Simulation summary

Compound	Symmetry	Case	Functional	WF [eV]
AuSn3Sb	P21/c	(001) surface, 12.0 Å film	WC	3.94
Ag-Ru compound AgRu	R-3m, no. 166	(11-20)-oriented surface, slab thickness = 5.4 Å	DFT (LDA)	4.59